Computed values

Calculations on Y₄MgTe₅ (space group I4/m) with PET-OMat-S (machine-learned potential) yield a bulk elastic modulus of 54 GPa.
Calculations on MgZrCo2 (space group Fm-3m) with EAM (force field) yield a bulk elastic modulus of 136 GPa.
With DFT-PBEsol, we obtain for CrZrV₂N₄ (space group Pmmm) (remark: doubtful) a bulk elastic modulus of 269 GPa.
With DFT-HSE06, we obtain for ZrNbIr10 (space group C2/m) a bulk elastic modulus of 339 GPa.